First-principles data

Q: What does DFT (PBEsol) give for trigonal NaSbF₆ in P312, No. 149?
A: The magnetic moment is 0.00 Bohr magnetons per atom.

Q: What does DFT (r2SCAN) give for Cs3Pb2F7 in Pc?
A: The magnetic moment is 0.00 Bohr magnetons per atom.

Task: estimate the rev-vdW-DF2 result for rhombohedral ordered GeI₀.₅Cl₃.₅ in R3, No. 146.
Answer: magnetic moment 0.00 Bohr magnetons per atom

Task: estimate the DFT (r2SCAN) result for orthorhombic ZrTa₂Tc₂Ru in Cmmm, No. 65.
Answer: magnetic moment 0.00 Bohr magnetons per atom

Task: estimate the r²SCAN+rVV10 result for orthorhombic KF₅ in Imm2, No. 44.
Answer: magnetic moment 0.00 Bohr magnetons per atom

Q: What does hybrid DFT (HSE06) give for hexagonal Li₂O₂ in P6̄m2, No. 187?
A: The magnetic moment is 0.00 Bohr magnetons per atom.

Q: What does r²SCAN+rVV10 give for monoclinic LiIn₂Te₃I in Cm, No. 8?
A: The magnetic moment is 0.00 Bohr magnetons per atom.

Q: What does r²SCAN+rVV10 give for β-ThCl₄?
A: The magnetic moment is 0.00 Bohr magnetons per atom.

Task: estimate the DFT (r2SCAN) result for monoclinic Pd₅As in C2/m, No. 12.
Answer: magnetic moment 0.00 Bohr magnetons per atom

Task: estimate the DFT (r2SCAN) result for PrPd2Al3 in P6/mmm (remark: 4f moments left out).
Answer: magnetic moment 0.00 Bohr magnetons per atom

Task: estimate the DFT (r2SCAN) result for monoclinic Nb₅N₇ in C2/m, No. 12.
Answer: magnetic moment 0.00 Bohr magnetons per atom

Task: estimate the r²SCAN+rVV10 result for monoclinic Lu₂MgPo₄ in P2/m, No. 10.
Answer: magnetic moment 0.00 Bohr magnetons per atom